Calculated properties

| compound | symmetry | method | result | measured |
|---|---|---|---|---|
| CsMgP | P4/nmm | HSEsol | high-frequency relative permittivity 5.89; lowest Γ-point optical vibrational wavenumber 61 1/cm; ω_max(Γ) with LO–TO splitting 359 1/cm | - |
| Pd3P2S8 | P-3m1 | DD-r2SCANH with spin-orbit coupling | calculated band gap 2.73 eV | optical gap 2.2 eV (trigonal, approximate) |